Calculated properties

Within LAK, interstitial F in a heterostructure of amorphous HfO<sub>2</sub> between TiN(001) electrodes carrying 5.2 extra O per square nanometre (2.3 Å inside the electrode from interface 1, 8.6×10¹³ per cm²) (remark: one site in one model; the defect moves or rebonds away from this site; only metastable here; includes a wider rearrangement of the stack; not checked against measurements) is found to have a ΔE<sub>f</sub> at the gate-electrode Fermi level, F<sub>2</sub> molecules as reference of 1.29 eV. Within HSE06, Mg_Hf in the Ti<sub>3</sub>AlC(001)–m-HfO<sub>2</sub>(001)–Ti<sub>3</sub>AlC(001) capacitor stack (2.9 Å from the electrode's outer plane at interface 1, at a site bonded to 6 O, 7.5×10¹³ per cm²) (remark: one site in one model; run without spin; a hybrid's energy for a metal is a doubtful reference; not checked against measurements) is found to have a formation energy at the electrode's Fermi level (against hcp Mg and hcp Hf) of 0.24 eV. Within r2SCAN, an O vacancy in a stack of amorphous SiO2 between TaN(001) electrodes with 4.0 more O per nm² (2.0 Å from the electrode's outer plane at interface 2, at a site bonded to 1 Si + 1 Ta, 8.0×10¹³ per cm²) (remark: one site in one model; not checked against measurements) is found to have a ΔE<sub>f</sub> at the gate-electrode Fermi level, O<sub>2</sub> molecules as reference of 5.74 eV and a reaction energy for moving this site's oxygen atom to the nearer interface (negative = exothermic) of 2.00 eV. interstitial H in a stack of amorphous HfO2 and amorphous SiO2 between TiN(001) electrodes with 1.7 more O per nm² (3.2 Å inside the electrode from interface 1 (with the amorphous HfO2), 8.6×10¹³ per cm²) was studied in r2SCAN (remark: one site in one model; not checked against measurements), where its ΔE<sub>f</sub> at the gate-electrode Fermi level, H<sub>2</sub> molecules as reference equals 2.33 eV. the Al site occupied by Si in a stack of amorphous Al<sub>2</sub>O<sub>3</sub> between two Mo(110) contacts with an extra 6.2 O per nm² (2.9 Å from the electrode's outer plane at interface 1, at a site bonded to 5 O, 8.9×10¹³ per cm²) was studied in LAK (remark: one site in one model; includes another atom's leaving its site; includes a wider rearrangement of the stack; not checked against measurements), where its formation energy at the electrode's Fermi level (against Si and fcc Al) equals 0.53 eV. an O vacancy in a stack of amorphous HfO2 between Ru(0001) electrodes (5.5 Å from the electrode's outer plane at interface 1, in the amorphous HfO2, at a site bonded to 3 Hf, 10.5×10¹³ per cm²) was studied in r2SCAN (remark: one site in one model; the defect moves or rebonds away from this site; includes another atom's leaving its site; includes a wider rearrangement of the stack; a lone defect's would differ; not checked against measurements), where its ΔE<sub>f</sub> at the gate-electrode Fermi level, O<sub>2</sub> molecules as reference equals 3.92 eV, its oxygen scavenging energy of this site, with the O ending as an interstitial in the electrode interior (negative = favorable) equals 4.84 eV and its reaction energy for moving this site's oxygen atom to the nearer interface (negative = exothermic) equals 0.27 eV. Within LAK, O_i in a TiN(001)/a-Al<sub>2</sub>O<sub>3</sub>/TiN(001) stack with 5.2 extra O atoms/nm² (2.1 Å from the electrode's outer plane at interface 2, 8.6×10¹³ per cm²) (remark: one site in one model; the defect moves or rebonds away from this site; includes another atom's leaving its site; includes a wider rearrangement of the stack; not checked against measurements) is found to have a ΔE<sub>f</sub> at the gate-electrode Fermi level, O<sub>2</sub> molecules as reference of -1.91 eV. an O vacancy in a stack of monoclinic HfO2(001) between TaC(001) electrodes (9.0 Å from the electrode's outer plane at interface 1, in the monoclinic HfO2, at a site bonded to 3 Hf, 7.5×10¹³ per cm²) was studied in r2SCAN (remark: one site in one model; not checked against measurements), where its ΔE<sub>f</sub> at the gate-electrode Fermi level, O<sub>2</sub> molecules as reference equals 6.74 eV, its oxygen scavenging energy of this site, with the O ending as an interstitial in the electrode interior (negative = favorable) equals 7.95 eV, its reaction energy for O scavenging from this site by an existing C vacancy in the electrode (negative = exothermic) equals 3.91 eV and its reaction energy for moving this site's oxygen atom to the nearer interface (negative = exothermic) equals 2.74 eV. La on Hf's site in a stack of monoclinic HfO<sub>2</sub>(010) between W(110) electrodes (10.5 Å from the electrode's outer plane at interface 1, in the monoclinic HfO2, at a site bonded to 7 O, 9.4×10¹³ per cm²) was studied in LAK (remark: one site in one model; not checked against measurements), where its defect formation energy (DFE) at the electrode's E<sub>F</sub>, w.r.t. La(dhcp) and Hf(hcp) equals 1.60 eV. Within LAK, interstitial H in a stack of amorphous SiO<sub>2</sub> sandwiched between Ru(0001) electrodes, with an excess of 1.1 O per nm² (1.1 Å from the electrode's outer plane at interface 1, 10.5×10¹³ per cm²) (remark: one site in one model; not checked against measurements) is found to have a ΔE<sub>f</sub> at the gate-electrode Fermi level, H<sub>2</sub> molecules as reference of -0.59 eV. an O vacancy in a stack of orthorhombic Hf0.5Zr0.5O2 between W(001) electrodes with 6.0 more O per nm² (8.9 Å from the electrode's outer plane at interface 2, in the orthorhombic Hf0.5Zr0.5O2, at a site bonded to 2 Hf + 1 Zr, 7.5×10¹³ per cm²) was studied in LAK (remark: one site in one model; includes a wider rearrangement of the stack; not checked against measurements), where its ΔE<sub>f</sub> at the gate-electrode Fermi level, O<sub>2</sub> molecules as reference equals 5.72 eV, its oxygen scavenging energy of this site, with the O ending as an interstitial in the electrode interior (negative = favorable) equals 6.02 eV and its reaction energy for moving this site's oxygen atom to the nearer interface (negative = exothermic) equals 2.82 eV. Within r2SCAN, O_i in a TaN(001)/a-HfO<sub>2</sub>/TaN(001) stack with 4.8 extra O atoms/nm² (1.9 Å from the electrode's outer plane at interface 2, 8.0×10¹³ per cm²) (remark: one site in one model; includes a wider rearrangement of the stack; not checked against measurements) is found to have a ΔE<sub>f</sub> at the gate-electrode Fermi level, O<sub>2</sub> molecules as reference of -2.86 eV. Within HSE06, N_O in the TiN(001)/a-ZrO<sub>2</sub>/TiN(001) stack with 5.2 excess O per nm² (2.0 Å from the electrode's outer plane at interface 1, at a site bonded to 1 Ti + 2 Zr, 8.6×10¹³ per cm²) (remark: one site in one model; not checked against measurements) is found to have a ΔE<sub>f</sub> at the gate-electrode Fermi level, N<sub>2</sub> and O<sub>2</sub> molecules as references of 3.57 eV. Within LAK, H on O's site in a stack of monoclinic HfO<sub>2</sub>(010) between Pt(111) electrodes (1.7 Å from the electrode's outer plane at interface 1, at a site bonded to 2 Hf + 1 Pt, 9.4×10¹³ per cm²) (remark: one site in one model; run without spin; not checked against measurements) is found to have a ΔE<sub>f</sub> at the gate-electrode Fermi level, H<sub>2</sub> and O<sub>2</sub> molecules as references of 2.23 eV. Within LAK, interstitial B in a stack of orthorhombic Hf0.5Zr0.5O2 between TiN(111) electrodes with 5.6 more O per nm² (1.6 Å from the electrode's outer plane at interface 1, 6.3×10¹³ per cm²) (remark: one site in one model; the defect moves or rebonds away from this site; not checked against measurements) is found to have a formation energy at the electrode's Fermi level (against α-rhombohedral B) of 1.27 eV. Within HSE06, interstitial hydrogen in a stack of amorphous Al<sub>2</sub>O<sub>3</sub> sandwiched between Ru(0001) electrodes (3.1 Å inside the electrode from interface 1, 10.5×10¹³ per cm²) (remark: one site in one model; run without spin; not checked against measurements) is found to have a ΔE<sub>f</sub> at the gate-electrode Fermi level, H<sub>2</sub> molecules as reference of 0.20 eV. Si on Hf's site in a stack of monoclinic HfO<sub>2</sub>(010) between Mo(110) electrodes (2.9 Å from the electrode's outer plane at interface 1, at a site bonded to 1 Mo + 5 O, 9.4×10¹³ per cm²) was studied in PBEsol (remark: one site in one model; includes another atom's leaving its site; not checked against measurements), where its defect formation energy at the Fermi level of the electrode, relative to Si and hcp Hf equals 2.91 eV. interstitial H in a stack of amorphous Al<sub>2</sub>O<sub>3</sub> sandwiched between W(110) electrodes, with an excess of 6.2 O per nm² (8.6 Å from the electrode's outer plane at interface 1, in the amorphous Al2O3, 8.8×10¹³ per cm²) was studied in r2SCAN (remark: one site in one model; a lone defect's would differ; only one void was searched; not checked against measurements), where its ΔE<sub>f</sub> at the gate-electrode Fermi level, H<sub>2</sub> molecules as reference equals -0.68 eV. oxygen vacancy defect in an amorphous Al<sub>2</sub>O<sub>3</sub> capacitor with top and bottom TaN(001) electrodes and 4.8 more oxygen atoms per nm² (5.9 Å from the electrode's outer plane at interface 1, in the amorphous Al2O3, at a site bonded to 3 Al, 8.0×10¹³ per cm²) was studied in r2SCAN (remark: one site in one model; includes a wider rearrangement of the stack; not checked against measurements), where its ΔE<sub>f</sub> at the gate-electrode Fermi level, O<sub>2</sub> molecules as reference equals 6.79 eV, its oxygen scavenging energy of this site, with the O ending as an interstitial in the electrode interior (negative = favorable) equals 5.80 eV and its reaction energy for moving this site's oxygen atom to the nearer interface (negative = exothermic) equals 3.90 eV. Within LAK, oxygen vacancy in a metal-insulator-metal structure with amorphous ZrO<sub>2</sub> and Pt(111) electrodes (9.6 Å from the electrode's outer plane at interface 1, in the amorphous ZrO2, at a site bonded to 4 Zr, 9.9×10¹³ per cm²) (remark: one site in one model; includes a wider rearrangement of the stack; a lone defect's would differ; run without spin; not checked against measurements) is found to have a ΔE<sub>f</sub> at the gate-electrode Fermi level, O<sub>2</sub> molecules as reference of 2.56 eV, an oxygen scavenging energy of this site, with the O ending as an interstitial in the electrode interior (negative = favorable) of 3.45 eV and a reaction energy for moving this site's oxygen atom to the nearer interface (negative = exothermic) of 1.22 eV.